Formula; Symmetry; Functional; Result
MgCdTe2; Cm; r²SCAN+rVV10 and r²SCAN; "electron Frohlich coupling 0.470; electron polaron binding 12 meV; electron polaron mass 0.17 m_e; hole Frohlich coupling 0.967; hole polaron binding 24 meV; mean longitudinal polar phonon 25 meV"
monoclinic La4N2TeSe2; C2/m; r²SCAN+rVV10 and r²SCAN; "electron Frohlich coupling 1.82; electron polaron binding 65 meV; electron polaron mass 1.1 m_e; mean longitudinal polar phonon 34 meV"
cubic SrCa3O4; Pm-3m; DFT-r2SCAN; "electron Frohlich coupling 2.60; electron polaron binding 171 meV; electron polaron mass 1.0 m_e; hole Frohlich coupling 4.18; hole polaron binding 282 meV; hole polaron mass 4.4 m_e"
rhombohedral Ba4CaTe5; R-3m; r²SCAN+rVV10 and r²SCAN; "electron Frohlich coupling 1.59; electron polaron binding 31 meV; electron polaron mass 0.52 m_e; hole Frohlich coupling 1.80; hole polaron binding 35 meV; hole polaron mass 0.73 m_e"
rhombohedral CaZrN2; R-3m; DFT-r2SCAN; "electron Frohlich coupling 0.856; electron polaron binding 61 meV; electron polaron mass 0.37 m_e; hole Frohlich coupling 1.03; hole polaron binding 74 meV; hole polaron mass 0.63 m_e"
CoZr6Cl15; Im-3m; DFT-r2SCAN; "electron Frohlich coupling 2.74; electron polaron binding 96 meV; electron polaron mass 2.6 m_e; hole Frohlich coupling 2.22; hole polaron binding 77 meV; hole polaron mass 1.4 m_e"
rhombohedral CdSnF6; R-3; DFT-r2SCAN; "electron Frohlich coupling 3.83; electron polaron binding 162 meV; electron polaron mass 1.3 m_e; mean longitudinal polar phonon 40 meV"
hexagonal AgScO2; P6_3/mmc; DFT-r2SCAN; "electron Frohlich coupling 1.24; electron polaron binding 88 meV; electron polaron mass 0.79 m_e; hole Frohlich coupling 2.35; hole polaron binding 171 meV; mean longitudinal polar phonon 70 meV"
rhombohedral BiSiSe3; R-3; r²SCAN+rVV10 and r²SCAN; "electron Frohlich coupling 0.642; electron polaron binding 12 meV; electron polaron mass 0.21 m_e; hole Frohlich coupling 1.14; hole polaron binding 23 meV; hole polaron mass 0.67 m_e"
monoclinic YP5O14; C2/c; DFT-r2SCAN; "electron Frohlich coupling 2.35; electron polaron binding 179 meV; electron polaron mass 0.88 m_e; hole Frohlich coupling 7.74; mean longitudinal polar phonon 74 meV"
tetragonal Ba4BiPO; I4mm; r²SCAN+rVV10 and r²SCAN; "electron Frohlich coupling 1.30; electron polaron binding 27 meV; electron polaron mass 0.33 m_e; hole Frohlich coupling 1.59; hole polaron binding 33 meV; hole polaron mass 0.52 m_e"
monoclinic Sc2GeO5; C2/c; DFT-r2SCAN; "electron Frohlich coupling 2.62; electron polaron binding 219 meV; electron polaron mass 2.0 m_e; mean longitudinal polar phonon 80 meV"
tetragonal AgBiOSe; P4/nmm; DFT-r2SCAN; "electron Frohlich coupling 0.931; electron polaron binding 24 meV; electron polaron mass 0.23 m_e; hole Frohlich coupling 1.70; hole polaron binding 45 meV; hole polaron mass 0.79 m_e"
cubic NaPrTe2; Fd-3m; r²SCAN+rVV10 and r²SCAN; "electron Frohlich coupling 1.27; electron polaron binding 27 meV; electron polaron mass 0.49 m_e; hole Frohlich coupling 1.71; hole polaron binding 37 meV; hole polaron mass 1.1 m_e"
MgZnSi2P4; I-4; DFT-r2SCAN; "electron Frohlich coupling 0.220; electron polaron binding 12 meV; electron polaron mass 0.36 m_e; hole Frohlich coupling 0.247; hole polaron binding 13 meV; hole polaron mass 0.41 m_e"
Ag2Ta4O11; R-3c; DFT-r2SCAN; "electron Frohlich coupling 1.77; electron polaron binding 126 meV; electron polaron mass 0.74 m_e; hole Frohlich coupling 5.44; hole polaron binding 403 meV; mean longitudinal polar phonon 69 meV"